Simulation summary

| Formula | Symmetry | Theory | Result |
|---|---|---|---|
| MnRu2Sb (manganese ruthenium antimonide) | Fm-3m | PBEsol | magnetization M 1.0 μ_B/atom |
| Fr3OI | P6_3/mmc | r2SCAN+D3(BJ)-ATM | conduction-band effective mass 0.27 mₑ |
| NaInGeO4 | I-4 | r2SCAN | G_VRH 17.74 GPa; VRH-averaged elastic modulus E 47.44 GPa; elastic constant C11 86.53 GPa; elastic constant C12 39.08 GPa; elastic constant C13 39.40 GPa |
| BaCa2P2 | P-3m1 | PBEsol | volume per atom 30 A^3/atom |
| Ru2Ga3 intermetallic | I4/mmm | HSE06 | volume per atom 14 A^3/atom |
| Ga4PN2Sb | P-4m2 | PBEsol+D3(BJ) | DOS near EF (about ±0.2 eV) 0.249 states/eV per atom |
| ordered In0.5Al0.5S0.25Se0.75 | Cm | HSE06+D3 | volume per atom 27 A^3/atom |
| Al2Se5 (aluminum selenide) | I4/m | PBEsol | calculated energy band gap 1.7 eV |